DFT results

BiAlB2O6 in C2 | DFT (PBEsol) | distance from boron to the closest atom in its first coordination shell 1.345 angstrom | largest B–ligand distance in the first coordination shell 1.407 angstrom
FeYB in P4/nmm, pressure: 8 GPa | DFT (PBEsol) (remark: doubtful) | distance from boron to the closest atom in its first coordination shell 2.025 angstrom | largest B–ligand distance in the first coordination shell 2.025 angstrom